BaBiO3 (Imma); r2SCAN; wavelength of the reflectance dip: 680 nm; reflectivity at the bottom of the spectral dip: 1 %
Y3Mg3Pd2Ag (P-62m); r2SCAN; wavelength of the reflectance dip: 420 nm; reflectivity at the bottom of the spectral dip: 48 %
V5Zn (Cmmm); r2SCAN; wavelength of the reflectance dip: 430 nm; reflectivity at the bottom of the spectral dip: 49 %
SrIrSi (P2_13); r2SCAN; wavelength of the reflectance dip: 530 nm; reflectivity at the bottom of the spectral dip: 48 %
Sc6NiSn2 (P-62m); r2SCAN; wavelength of the reflectance dip: 620 nm; reflectivity at the bottom of the spectral dip: 38 %
SrPdSb2 (Cmcm); r2SCAN+rVV10; wavelength of the reflectance dip: 460 nm; reflectivity at the bottom of the spectral dip: 36 %
BaAu6Si2 (P4/mmm); r2SCAN; wavelength of the reflectance dip: 600 nm; reflectivity at the bottom of the spectral dip: 56 %
ScMgPd2 (Fm-3m); r2SCAN; wavelength of the reflectance dip: 400 nm; reflectivity at the bottom of the spectral dip: 33 %
In2BiTe (R-3m); r2SCAN+rVV10; wavelength of the reflectance dip: 460 nm; reflectivity at the bottom of the spectral dip: 59 %
BaPdAg2In4 (R-3m); r2SCAN; wavelength of the reflectance dip: 720 nm; reflectivity at the bottom of the spectral dip: 58 %
Ti3Pt4Zn2 (C2/m); r2SCAN; wavelength of the reflectance dip: 420 nm; reflectivity at the bottom of the spectral dip: 44 %
Y2Rh3Sb (P6_3/mmc); r2SCAN; wavelength of the reflectance dip: 740 nm; reflectivity at the bottom of the spectral dip: 54 %
MgHf2Ru5B2 (P4/mbm); r2SCAN; wavelength of the reflectance dip: 580 nm; reflectivity at the bottom of the spectral dip: 44 %
Ti6Co2Pt (Immm); r2SCAN; wavelength of the reflectance dip: 450 nm; reflectivity at the bottom of the spectral dip: 55 %
SrCaCu2 (R3m); r2SCAN+rVV10; wavelength of the reflectance dip: 410 nm; reflectivity at the bottom of the spectral dip: 37 %
Ti7NbN8 (Fm-3m); r2SCAN; wavelength of the reflectance dip: 410 nm; reflectivity at the bottom of the spectral dip: 11 %
Sc6SiTe3S2 (C2/m); r2SCAN; wavelength of the reflectance dip: 440 nm; reflectivity at the bottom of the spectral dip: 30 %
CaPtZnGe2 (I-4m2); r2SCAN; wavelength of the reflectance dip: 690 nm; reflectivity at the bottom of the spectral dip: 39 %
Ba2InGa3 (Fmmm); r2SCAN; wavelength of the reflectance dip: 610 nm; reflectivity at the bottom of the spectral dip: 26 %
Y3Mg3RhPt2 (P-62m); r2SCAN; wavelength of the reflectance dip: 460 nm; reflectivity at the bottom of the spectral dip: 46 %
CaLaPd4 (F-43m); r2SCAN; wavelength of the reflectance dip: 510 nm; reflectivity at the bottom of the spectral dip: 43 %
CaIrZn (Imma); r2SCAN; wavelength of the reflectance dip: 400 nm; reflectivity at the bottom of the spectral dip: 40 %
BaNi2Ga (R-3m); r2SCAN; wavelength of the reflectance dip: 570 nm; reflectivity at the bottom of the spectral dip: 47 %
Chevrel phase LiMo6S8; r2SCAN; wavelength of the reflectance dip: 570 nm; reflectivity at the bottom of the spectral dip: 38 %